Co2CuAg4Al [P4mm] by BEEF-vdW => net moment 0.21 μB per atom
PtSnV2Se8 [C2/m] by rVV10 => net moment 0.19 μB per atom
Al3Ga2In2N7 [Cm, No. 8], Ge incorporated on the Al sublattice (Ge_Al) (site 3 of 3), 1/6 substitution by HSE06 (remark: doubtful: it includes the strain energy of another functional's geometry) => substitution energy 4.04 eV
Co2P2Y [P4/nmm, No. 129], Ru incorporated on the Co sublattice (Ru_Co) (4-fold site), 1/16 substitution by MACE-MPA-0 (machine-learned potential) => substitution energy -0.11 eV
As2AuHf6 [P-62m, No. 189] by MACE-MPA-0 (machine-learned potential) => energy of formation -0.57 eV per atom
Al4PdY5 [P4/mmm, No. 123], neutral C interstitial defect (C_i), 40-atom simulation cell by r2SCAN => density of states within about 0.4 eV of the Fermi level 0.437 states/eV per atom
Cu2GeSSe2(100) [Cmc2_1, No. 36], 17.3 Å thick film by PBEsol => surface energy 0.23 J/m²
Zr2TiNi4Ge4 [Immm] by vdW-DF3-opt1 => density of states within about 0.4 eV of the Fermi level 0.498 states/eV per atom
AgAuF6 [P312, No. 149], neutral Ag self-interstitial (Ag_i), 24-atom simulation cell, with respect to the elemental phases by r2SCAN+rVV10 => defect formation energy -0.74 eV
CuNi3Pt2 [P4/mmm, No. 123] by MACE-MPA-0 (machine-learned potential) => volume 12.8 Å³ per atom
Cu2MgZnP4O14 [C2] by BEEF-vdW => calculated band gap 0.28 eV
HfS3Se3Zr2 [Cm, No. 8] by rev-vdW-DF2 => volume 23.6 Å³ per atom
MoTa8V3 [I4mm, No. 107] by r2SCAN => energy of formation -0.01 eV per atom
WMoC [P-3m1], (10-10) surface, 10.5 Å film by r2SCAN+SOC => density of states within about 0.2 eV of the Fermi level 0.595 states/eV per atom
Al3CuNi(11-20) [R3m, No. 160], 8.3 Å thick film by HSE06 => work function 4.26 eV
Bi2ClInS4(010) [C2/m, No. 12], 9.7 Å thick film by HSE06 => ionization potential 6.29 eV